Crystal, Case, Functional, Remark, Result
amorphous gallium-zinc oxide (5:1 Ga:Zn), "Ga atom (with a share of the trapped electrons; neighbours O at 1.83, 1.90 and 1.95 Å; nearest metal Ga at 2.43 Å; 3.82 Å from the defect) at interstitial H (charge -1; as a hydroxyl; nearest metals Ga at 2.4 Å, Ga at 2.5 Å, Ga at 2.8 Å, Ga at 3.0 Å and Ga at 3.2 Å)", LAK on r2SCAN geometries, such values missed their lab check; a learned potential made the glass; metals trap two of the electrons; includes a lasting rearrangement of the glass, quadrupole coupling C_Q of ⁷¹Ga -23.4 MHz; field-gradient asymmetry η 0.52
amorphous indium-gallium oxide (1:1 In:Ga), "Ga atom (bonded to 5 O at 1.84 to 2.18 Å), defect-free, quenched sample 8", r2SCAN with semicore states, such values missed their lab check; a learned potential made the glass, quadrupole coupling C_Q of ⁷¹Ga 17.2 MHz
amorphous In-Ga oxide (In:Ga = 1:2), "Ga atom (bonded to 5 O; 3.16 Å from the defect) at interstitial H (charge -1; as a hydroxyl; nearest metals Ga at 2.4 Å, In at 2.7 Å, Ga at 2.8 Å, Ga at 3.1 Å and Ga at 3.2 Å)", LAK on r2SCAN geometries, "such values missed their lab check; a learned potential made the glass; metals trap two of the electrons, and in HSE06 such forms are almost never as stable as charge +1; includes a lasting rearrangement of the glass", quadrupole coupling C_Q of ⁷¹Ga -32.1 MHz
amorphous gallium-zinc oxide (1:1 Ga:Zn), "Ga atom (bonded to 4 O; 2.93 Å from the defect) at an O vacancy holding two H (charge +2; as one H on metal and a hydroxyl; the missing O was bonded to 2 Ga and 1 Zn; nearest metals Ga at 1.7 Å, Ga at 1.9 Å, Zn at 2.3 Å, Zn at 2.7 Å and Ga at 3.4 Å)", r2SCAN, such values missed their lab check; a learned potential made the glass, quadrupole coupling C_Q of ⁷¹Ga 20.4 MHz; field-gradient asymmetry η 0.69
amorphous Ga-Zn oxide (Ga:Zn = 2:1), "Ga atom (bonded to 4 O; 3.72 Å from the defect) at interstitial H (charge +1; as a hydroxyl; nearest metals Zn at 2.4 Å, Zn at 2.5 Å, Ga at 2.6 Å, Zn at 2.7 Å and Ga at 3.0 Å)", r2SCAN, such values missed their lab check; a learned potential made the glass; includes a lasting rearrangement of the glass, quadrupole coupling C_Q of ⁷¹Ga -20.4 MHz; field-gradient asymmetry η 0.56
amorphous In-Ga oxide (In:Ga = 1:5), "Ga atom (bonded to 4 O at 1.83 to 1.89 Å), defect-free, quenched sample 7", r2SCAN with semicore states, such values missed their lab check; a learned potential made the glass, quadrupole coupling C_Q of ⁷¹Ga -16.3 MHz
amorphous In-Ga-Zn oxide (In:Ga:Zn = 1:4:1), "Ga atom (bonded to 5 O; 3.35 Å from the defect) at interstitial H (charge -1; as H on metal; nearest metals Ga at 1.7 Å, Zn at 1.8 Å, Ga at 2.8 Å, Ga at 3.0 Å and Ga at 3.1 Å)", HSE06 on r2SCAN geometries, such values missed their lab check; a learned potential made the glass; usually not the lowest form at this charge, quadrupole coupling C_Q of ⁷¹Ga 17.8 MHz
am-Ga2O3, "Ga atom (bonded to 4 O; 3.65 Å from the defect) at an O vacancy holding one H (charge +1; as H on metal; the missing O was bonded to 3 Ga; nearest metals Ga at 1.8 Å, Ga at 2.2 Å, Ga at 2.3 Å, Ga at 3.1 Å and Ga at 3.6 Å)", r2SCAN, "such values missed their lab check; a learned potential made the glass; the sign means little, as η is near 1", quadrupole coupling C_Q of ⁷¹Ga 16.0 MHz; field-gradient asymmetry η 0.98
non-crystalline In–Ga–Zn oxide with [In]:[Ga]:[Zn] = 2:3:1, "Ga atom (neighbours O at 1.84, 1.86, 1.87 and 1.94 Å; H at 1.89 Å; nearest metal In at 3.02 Å; 1.89 Å from the defect) at interstitial H (charge -1; as H on metal; nearest metals Ga at 1.9 Å, Ga at 2.0 Å, In at 2.0 Å, Zn at 2.6 Å and In at 3.3 Å)", HSE06 on r2SCAN geometries, such values missed their lab check; a learned potential made the glass; usually not the lowest form at this charge, quadrupole coupling C_Q of ⁷¹Ga 11.3 MHz; field-gradient asymmetry η 0.57
non-crystalline In–Ga–Zn oxide with [In]:[Ga]:[Zn] = 1:1:2, "Ga atom (bonded to 4 O; 3.86 Å from the defect) at an O vacancy holding two H (charge +2; as one H on metal and a hydroxyl; the missing O was bonded to 2 In and 2 Zn; nearest metals Zn at 1.9 Å, In at 2.2 Å, In at 2.5 Å, Zn at 2.6 Å and Ga at 3.3 Å)", LAK on r2SCAN geometries, such values missed their lab check; a learned potential made the glass, quadrupole coupling C_Q of ⁷¹Ga -6.4 MHz
amorphous InGaZnO4, "Ga atom (bonded to 4 O; 3.54 Å from the defect) at interstitial H (charge +1; as a hydroxyl; nearest metals Ga at 2.6 Å, In at 2.7 Å, In at 2.7 Å, Ga at 3.0 Å and Zn at 3.4 Å)", r2SCAN, such values missed their lab check; a learned potential made the glass; includes a lasting rearrangement of the glass, quadrupole coupling C_Q of ⁷¹Ga -9.0 MHz; field-gradient asymmetry η 0.81
amorphous In-Ga-Zn oxide (In:Ga:Zn = 1:3:6), "Ga atom (bonded to 5 O at 1.85 to 2.02 Å), defect-free, quenched sample 5", r2SCAN with semicore states, such values missed their lab check; a learned potential made the glass, quadrupole coupling C_Q of ⁷¹Ga -17.9 MHz
amorphous In-Ga oxide (In:Ga = 2:1), "Ga atom (bonded to 4 O; 3.78 Å from the defect) at an O vacancy (charge +2; the missing O was bonded to 4 In; nearest metals In at 2.3 Å, In at 2.4 Å, In at 2.5 Å, In at 2.8 Å and In at 3.0 Å)", HSE06 on r2SCAN geometries, such values missed their lab check; a learned potential made the glass, quadrupole coupling C_Q of ⁷¹Ga -10.3 MHz
amorphous gallium-zinc oxide (1:2 Ga:Zn), "Ga atom (bonded to 4 O; 3.05 Å from the defect) at an O vacancy (charge +2; the missing O was bonded to 1 Ga and 3 Zn; nearest metals Zn at 2.5 Å, Zn at 2.7 Å, Zn at 2.8 Å, Zn at 2.9 Å and Ga at 3.0 Å)", LAK on r2SCAN geometries, such values missed their lab check; a learned potential made the glass; includes a lasting rearrangement of the glass, quadrupole coupling C_Q of ⁷¹Ga 18.0 MHz
non-crystalline In–Ga–Zn oxide with [In]:[Ga]:[Zn] = 1:2:1, "Ga atom (bonded to 4 O; 3.61 Å from the defect) at an O vacancy holding two H (charge +2; as one H on metal and a hydroxyl; the missing O was bonded to 1 In, 1 Ga and 1 Zn; nearest metals Zn at 1.9 Å, Ga at 2.1 Å, In at 2.9 Å, Ga at 3.3 Å and Ga at 3.3 Å)", HSE06 on r2SCAN geometries, "such values missed their lab check; a learned potential made the glass; the sign means little, as η is near 1", quadrupole coupling C_Q of ⁷¹Ga 7.9 MHz
amorphous In-Ga-Zn oxide (In:Ga:Zn = 2:1:3), "Ga atom (bonded to 4 O; 3.68 Å from the defect) at an O vacancy holding two H (charge +2; as one H on metal and a hydroxyl; the missing O was bonded to 2 In and 2 Zn; nearest metals In at 2.1 Å, In at 2.2 Å, Zn at 2.6 Å, Zn at 3.1 Å and Zn at 3.2 Å)", r2SCAN, such values missed their lab check; a learned potential made the glass, quadrupole coupling C_Q of ⁷¹Ga -9.3 MHz; field-gradient asymmetry η 0.76
non-crystalline In–Ga–Zn oxide with [In]:[Ga]:[Zn] = 1:3:2, "Ga atom (bonded to 4 O; to 5 O without the defect; 2.28 Å from the defect) at an O vacancy holding two H (charge +2; as one H on metal and a hydroxyl; the missing O was bonded to 2 Ga and 2 Zn; nearest metals Zn at 1.5 Å, Ga at 1.9 Å, Zn at 2.2 Å, Ga at 2.3 Å and Ga at 3.3 Å)", LAK on r2SCAN geometries, such values missed their lab check; a learned potential made the glass, quadrupole coupling C_Q of ⁷¹Ga 22.3 MHz